Simulation summary

At the rev-vdW-DF2 level, CH3C(O)2CHC(C)O adsorbed on Ru(10-11) shows a net Bader charge on the adsorbate of -2.01 e, a work function change on adsorption (one adsorbate per 0.93 nm²) of -0.48 eV and a highest harmonic wavenumber of the adsorbate of 3039 cm-1.
According to rev-vdW-DF2, the CH3C(O)CHCHCHCHCH/Mo(110) adsorption system has a net Bader charge on the adsorbate of -2.10 e, a work function change on adsorption (one adsorbate per 1.12 nm²) of -0.66 eV and a highest harmonic wavenumber of the adsorbate of 3050 cm-1.